| Crystal | Space group | Functional | Mean density of states in a window of roughly ±0.4 eV centred on E$_F$ [states/eV per atom] |
|---|---|---|---|
| LaTiPO | P4/nmm | WC | 0.512 |